According to HSE06-D3(BJ)//r2SCAN+rVV10, the etch step (*O)2SiF2 + HF(g) + H2O(g) → (*O)SiF3 + *OH + H2O(g) (HF breaking the Si-O back bond, with H2O as the proton's relay; once the site has reacted with 1 HF) on amorphous SiO2 with 1.4 free OH per nm² (at the Si that starts bonded to F at 1.58, F at 1.58, O at 1.59 and O at 1.60 Å, whose 1.60 Å bond breaks, 1.45 nm² cell) (remark: one patch of a glass that a learned potential made; one site of one small amorphous model; the surface is metastable, as it has a lower form) has a calculated electronic band gap of the thin slab prior to the step, with surface states included of 7.01 eV, an E_HOMO − E_vac of the slab before reaction of -9.08 eV, a lowest unoccupied level of the slab relative to the vacuum level before reaction of -2.07 eV, a calculated thin-slab E_gap incl. surface states after reaction and desorption of any volatile product of 7.09 eV, a vacuum-aligned highest occupied level of the product slab, free of gaseous products of -9.07 eV and a slab LUMO energy vs. vacuum after reaction, with any gas-phase product removed of -1.98 eV.
According to HSE06-D3(BJ)//r2SCAN+rVV10, the reaction O-H* + WCl6 → O-WCl5* + HCl (first ligand exchange) on hydroxylated α-Al2O3(0001) with 15.3 bridging OH per nm² (1.37 nm² supercell) has a calculated thin-slab band gap with surface states for the starting surface of 5.65 eV, an E_HOMO − E_vac of the slab before the reaction step of -6.32 eV and a slab LUMO energy relative to vacuum before the reaction step of -0.67 eV.